Q: What does TASK give for Ba4CaTe5 (I4/mmm) (+1.6% biaxial strain in the (110) plane)?
A: The calculated bandgap energy is 2.94 eV.